Compound, Symmetry, Case, Method, Result
Cu2Cr3SbS8, R-3m, "neutral S interstitial, 28-atom cell, from the pure elements", r²SCAN, defect formation energy 2.54 eV
MgCd2ZnTe4, "R3m, rhombohedral", "Sb_Te defect (next to 1 Cd and 3 Zn), 1 in 16", DD-PBE0, calculated occupied-unoccupied gap 0.000 eV
6H-barium ruthenate, -, "As_O defect (site 1 of 2), 1 in 18", r2SCAN+rVV10, DOS near E_F (about ±0.4 eV) 0.631 states/eV per atom
Ti3Co4Ni2Al3, "P4mm, tetragonal", "neutral Co_Ni defect (13-fold site), 48-atom cell", r²SCAN, DOS near E_F (about ±0.4 eV) 0.592 states/eV per atom; spin polarisation near the Fermi level 19.57 %